Task: estimate the PBEsol result for TlNbO3 in Ima2.
Answer: density 7.62 g/cm^3

Task: estimate the r2SCAN result for shortite Na2Ca2(CO3)3.
Answer: density 2.64 g/cm^3, ΔE vs. competing phases -16 meV atom⁻¹ and energy of cohesion 5.66 eV atom⁻¹
Experimentally, Na2Ca2(CO3)3 (Amm2) has a density of 2.605 g/cm³ (shortite, X-ray density from cell).